First-principles data

Q: What does r2SCAN+rVV10 give for Ac2NI3 (C2/m)?
A: The EFG Vzz (N) is 2.18 ×10²¹ V/m², the EFG asymmetry parameter η at the N site is 0.16, the modulus of the nitrogen nuclear quadrupole coupling e²Qq/h is 1.08 MHz and the highest ν_NQR(N) is 0.851 MHz.